First-principles data

SiC in F-43m, sheared along [1-10] on (111), cell otherwise free to relax by DFT (PBEsol) (remark: the same calculation in r2SCAN missed its lab check) → ideal shear strength (first peak of the true stress) 29.3 GPa
InP in F-43m, ordered alloy with Ga on 1 of 4 In sites, neutral In3GaP4 cell of symmetry P-43m, in shear on (111) along [11-2], other stresses relaxed by HSE06 on r2SCAN geometries (remark: not checked against measurements; earlier instabilities weren't tested) → ideal shear strength (estimated at r2SCAN's peak strain) 5.86 GPa
Ge in Fd-3m, ordered alloy with Si on 1 of 2 Ge sites, neutral GeSi cell of symmetry F-43m, in shear on (111) along [11-2], other stresses relaxed by HSE06 on r2SCAN geometries (remark: not checked against measurements; a rough estimate, from a coarse k-mesh; earlier instabilities weren't tested) → ideal shear strength (estimated at r2SCAN's peak strain) 7.82 GPa
Si in Fd-3m, under a constant hydrostatic tension of 2 GPa, in shear on (111) along [11-2], other stresses relaxed, stress and strain counted from the hydrostatic state by DFT (PBEsol) (remark: not checked against measurements) → ideal shear strength (first peak of the true stress) 7.03 GPa, engineering shear strain at the peak stress 28 %
TiN (titanium nitride) in Fm-3m, sheared along [-1-12] on (111), cell otherwise free to relax by RPBE (remark: the same calculation in r2SCAN missed its lab check; in r2SCAN an instability sets in before the peak) → ideal shear strength (first peak of the true stress) 26.0 GPa
AlN (aluminum nitride) in P63mc, ordered alloy formed by replacing 1 out of every 8 Al atoms with Be, wurtzite, charge-neutral Al7BeN8 supercell, space group P3m1, (10-10)[-12-10] shear, other stress components relaxed by HSE06 on r2SCAN geometries (remark: not checked against measurements; earlier instabilities weren't tested) → ideal shear strength (estimated at r2SCAN's peak strain) 16.4 GPa
Ga2O3 (gallium oxide) in C2/m, beta gallium oxide type, a longest, b shortest, beta = 104 deg, shear loading on (100) parallel to [011], all other strains free to relax by RPBE (remark: the same calculation in r2SCAN missed its lab check; the crystal gives way abruptly) → ideal shear strength (first peak of the true stress) 13.1 GPa
CaF2 (calcium fluoride) in Fm-3m, CaF2-type, under pure shear stress on (111) along [11-2] by DFT (r2SCAN) (remark: this method missed its lab check; in r2SCAN an instability sets in before the peak) → ideal shear strength (first peak of the true stress) 10.1 GPa, ratio of the ideal strength to the shear modulus 0.203
GaAs (gallium arsenide) in F-43m, ordered alloy formed by replacing 1 out of every 4 As atoms with P, cell formula Ga4As3P, SG P-43m, charge 0, shear plane (111), shear direction [11-2], other σij = 0 by DFT (PBEsol) (remark: not checked against measurements; another distortion may set in much earlier; earlier instabilities weren't tested) → ideal shear strength (first peak of the true stress) 5.34 GPa, engineering shear strain at the peak stress 28 %, change in the ideal shear strength from the pure host's 5.8 %
Pt in Fm-3m, sheared along [001] on (110), cell otherwise free to relax by RPBE (remark: the same calculation in r2SCAN missed its lab check; sensitive to the electronic smearing; in r2SCAN an instability sets in before the peak) → ideal shear strength (first peak of the true stress) 5.45 GPa
CoSi2 in Fm-3m, fluorite-type structure, in shear on (111) along [-1-12], other stresses relaxed by DFT (r2SCAN) (remark: this method missed its lab check; in r2SCAN an instability sets in before the peak; the crystal gives way abruptly) → ideal shear strength (first peak of the true stress) 21.9 GPa
GaN (gallium nitride) in P63mc, hexagonal wurtzite, (0001)[1-100] shear superimposed on a constant hydrostatic tensile preload of 2 GPa, other stresses relaxed, stress and strain zeroed after preloading by RPBE (remark: not checked against measurements) → ideal shear strength (first peak of the true stress) 18.8 GPa, engineering shear strain at the peak stress 33 %
intermetallic RuAl in Pm-3m, sheared along [-1-11] on (112), cell otherwise free to relax by DFT (PBEsol) (remark: the same calculation in r2SCAN missed its lab check; in r2SCAN an instability sets in before the peak) → ideal shear strength (first peak of the true stress) 16.2 GPa
ZnO (zinc oxide) in P63mc, wurtzite, (0001)[1-100] shear, all other stress components relaxed by DFT (PBEsol) (remark: the same calculation in r2SCAN missed its lab check) → ideal shear strength (first peak of the true stress) 7.98 GPa
LiTaO3 (lithium tantalum oxide) in R3c, LiNbO3-type phase, under pure shear stress on (0001) along [1-100] by RPBE (remark: the same calculation in r2SCAN missed its lab check) → ideal shear strength (first peak of the true stress) 4.19 GPa
ZrB2 (zirconium boride) in P6/mmm, AlB2-type phase, under pure shear stress on (10-10) along [0001] by DFT (PBEsol) (remark: the same calculation in r2SCAN missed its lab check; the crystal gives way abruptly) → ideal shear strength (first peak of the true stress) 53.0 GPa
Ta in Im-3m, sheared along [11-1] on (112), cell otherwise free to relax by DFT (r2SCAN) (remark: this method missed its lab check; the functionals may not fail in the same way) → ideal shear strength (first peak of the true stress) 4.74 GPa, ratio of the ideal strength to the shear modulus 0.084
Al2O3 (aluminum oxide) in R-3c, corundum lattice, sheared along [1-100] on the (0001) plane, remaining stresses kept at zero by DFT (r2SCAN) (remark: this method missed its lab check) → ideal shear strength (first peak of the true stress) 17.6 GPa, ratio of the ideal strength to the shear modulus 0.117
Al in Fm-3m, shear plane (111), shear direction [11-2], constant isotropic confining pressure 4 GPa, all other stresses relaxed, stress and strain zeroed after pressurization by DFT (PBEsol) (remark: not checked against measurements; in r2SCAN an instability sets in before the peak) → ideal shear strength (first peak of the true stress) 4.02 GPa, engineering shear strain at the peak stress 19.2 %
BAs in F-43m, sheared along [11-2] on (111), cell otherwise free to relax by DFT (PBEsol) (remark: the same calculation in r2SCAN missed its lab check; another distortion may set in much earlier) → ideal shear strength (first peak of the true stress) 18.5 GPa
TiSi2 in Fddd, C54 structure, axes b < a < c, in shear on (001) along [010], other stresses relaxed by DFT (r2SCAN) (remark: this method missed its lab check; in r2SCAN an instability sets in before the peak) → ideal shear strength (first peak of the true stress) 22.4 GPa, ratio of the ideal strength to the shear modulus 0.187
C in Fd-3m, under a constant hydrostatic pressure of 8 GPa, in shear on (111) along [11-2], other stresses relaxed, stress and strain counted from the hydrostatic state by DFT (PBEsol) (remark: not checked against measurements) → ideal shear strength (first peak of the true stress) 94.7 GPa, engineering shear strain at the peak stress 31.5 %
Mo in Im-3m, in shear on (112) along [-1-11], other stresses relaxed by DFT (r2SCAN) (remark: this method missed its lab check) → ideal shear strength (first peak of the true stress) 16.5 GPa, ratio of the ideal strength to the shear modulus 0.122
Fe in Im-3m, sheared along [1-10] on (110), cell otherwise free to relax by DFT (PBEsol) (remark: this method missed its lab check; functionals differ widely for this metal) → ideal shear strength (first peak of the true stress) 11.0 GPa, ratio of the ideal strength to the shear modulus 0.141